Calculated properties

Formula; Case; Functional; Remark; E(+2/0) − EV, with EV of amorphous In2O3 [eV]
a-HfO2/a-In2O3 interface with a nearby oxygen vacancy; in the amorphous In2O3, 0.6 Å away from interface 1; HISS; "one site in one model; the glass itself may hold the carrier; a lower structure may be missing; the same calculation in HSE06 missed its lab check"; 2.96